Simulation summary

sodium-doped SnO with a dopant concentration of 10^18.85 cm⁻³, annealed at 275 °C after growth at 295 °C, an anion share of 1 and a hydrogen partial pressure of 10^−2.5 bar by r²SCAN (remark: hydrogen from H2 or its compound with the anion, whichever gives it the lower chemical potential; in holes, at the solubility limit) → log10 of the doping limit per cm³ 19.42
A15 triniobium aluminide(100) slab (Pm-3n) by DFT (PBE) → surface energy 2.10 J/m²